intermetallic Au2AgCu (space group P4/mmm, No. 123)
functional: HSE12s
calculated band gap: 0.0 eV

ScTi2Al4 (space group I4/mmm)
functional: hybrid DFT (HSE06)
electronic DOS in a window of about ±0.2 eV centered on the Fermi energy: 0.609 states/eV per atom

cobalt silicide Co3Si (space group P6_3/mmc, No. 194), +1% biaxial strain in the (10-10) plane
functional: rSCAN
electronic DOS in a window of about ±0.2 eV centered on the Fermi energy: 0.945 states/eV per atom

SnSiO4 (space group Pmn2_1, No. 31), on the lattice of SnGeO4
functional: DFT-PBEsol
calculated band gap: 1.1 eV